Simulation summary

When the etch step *AlBr + *Br → AlBr2(g) (the Al is an adatom, and takes Br from the terrace) on Al(111) at a terrace loading of 3.6 Br/nm² (1.10 nm² slab cell) is calculated with r2SCAN+rVV10 (remark: the saddle may be that of another motion), the Al-Br separation at the saddle point (bond formed in the reaction) is 3.97 Å, the Al-Br separation at the saddle point (bond broken in the reaction) is 2.49 Å and the minimum possible magnitude of the TS imaginary frequency is 22 cm-1.